Simulation summary

underdense amorphous InGaZnO4 of density 5.24 g/cm³, O atom (bonded to 1 In, 1 Ga and 1 Zn at 1.82 to 2.17 Å), quenched sample no. 1, free of defects by r2SCAN with semicore states (remark: such values missed their lab check; a learned potential made the glass) → quadrupole coupling C_Q of ¹⁷O 4.84 MHz